Calculated properties

Crystal & Symmetry & Functional & Bulk modulus [GPa] \\
\hline
Ba$_{24}$Rh(BO$_3$)$_8$P$_7$ & P-3m1 & r²SCAN & 49 \\